Simulation summary

PBEsol+SOC predicts that ScRhNi2 [No. 123] has a net magnetization of 0.19 Bohr magnetons per atom.
LDA (VWN) predicts that Y3Co2Ga [No. 123] (under biaxial strain of -2.25% in the (001) plane, other dimensions fixed) (remark: doubtful) has a net magnetization of 0.11 Bohr magnetons per atom.
HSE06 gives CaFeBiHfO6 [R3] (remark: not the ground state) a net magnetization of 0.50 Bohr magnetons per atom.
GGA-PBEsol predicts that VMoF6 [No. 148] (+2.25% uniaxial deformation along [11-20]) has a net magnetization of 0.62 Bohr magnetons per atom.
GGA-PBEsol predicts that Ba2OsBiO6 [No. 148] (remark: not the ground state) has a net magnetization of 0.30 Bohr magnetons per atom.
r2SCAN+rVV10 gives CsCuAlF6 [No. 5] a net magnetization of 0.11 Bohr magnetons per atom.
PBEsol+SOC predicts that MnZnO2 [P-4m2] has a net magnetization of 1.24 Bohr magnetons per atom.
mBJ predicts that MgNiO2 [No. 47] (-3% uniaxial deformation along [001]) has a net magnetization of 0.00 Bohr magnetons per atom.